Calculated properties

Crystal; Space group; Theory; Remark; Energy of mixing from Pb4SeS3 and Sn4SeS3 in the Pm-3m structure [meV/atom]
tetragonal Pb2S3SeSn2; P4/mmm; HSE06; doubtful: it includes the strain energy of another functional's geometry; 13.59